{"compound": "fluorite ThO2", "system": "(110) facet, ThO2-terminated, with ThO2 beneath", "method": "r²SCAN", "out-of-plane displacement of outer thorium atoms (positive away from the slab centre) [Å]": -0.17, "out-of-plane displacement of outer oxygen atoms (positive away from the slab centre) [Å]": -0.06}
{"compound": "As2TeSe2", "space_group": "C2/m", "system": "missing As atom, Wyck. 4i, x/a = 0.12, y/b = 0, z/c = 0.43", "method": "r2SCAN+rVV10 with HSE06 band edges", "remark": "The perfect crystal gains by a distortion that a defect or a carrier set off in another calculation, so it is probably unstable at 0 K, and these numbers are for the undistorted form; From another starting structure this defect rearranged the whole cell, so a lower form exists, its energies are upper limits, and its levels may be wrong", "ZPL position for hole capture by a center of charge 0 [eV]": 0.75, "Franck-Condon shift dFC for capture of a hole by a center of charge 0 [eV]": 0.56, "average phonon energy ⟨ħω⟩ for hole trapping at a defect of charge 0 [meV]": 8, "lower bound on the electron–phonon coupling strength (Huang–Rhys S) for hole capture at defect charge 0": 74.1, "classical barrier for nonradiative hole capture in charge state 0 [eV]": 0.02}
{"compound": "MgZnSeS", "space_group": "R3m", "system": "(11-20) facet, MgZnSeS-terminated, with MgZnSeS beneath, from the bulk band edges", "method": "r²SCAN", "EA [eV]": 3.6}
{"compound": "α'-Sr2SiO4", "space_group": "Pnma", "system": "(100) surface, ending in Sr over O, 2 O, Si and Sr2O2", "method": "r²SCAN", "out-of-plane displacement of outer strontium atoms (positive away from the slab centre) [Å]": -0.04}